First-principles data

With rev-vdW-DF2, we obtain for atomic Cl adsorbed on Si-terminated C54-TiSi2(111) precovered with 8.8 Si per nm² (1.36 nm² cell) a shortest Cl–Si bond length between adsorbate and surface of 2.09 angstrom. With r²SCAN+rVV10, we obtain for WCl5 adsorbed on bare Si(100), with buckled dimers (p(2×2)) (coverage 0.85 per nm², intact) (remark: at best metastable, as a reacted form is lower in r2SCAN+rVV10) a shortest bond from adsorbate Cl to surface Si of 2.23 angstrom and a largest change in W-Cl bond length on adsorption of 0.244 angstrom. With vdW-DF2, we obtain for the Cl2/NiSi(010) adsorption system, bare substrate, Pnma axes with b < a and b < c (coverage 0.89 per nm², reacted: split into 2 × Cl (on Si), 1 Cl-Cl bond opened) (remark: the thin slab distorts; the surface is metastable, as it has a lower form) a shortest bond from adsorbate Cl to surface Si of 2.14 angstrom.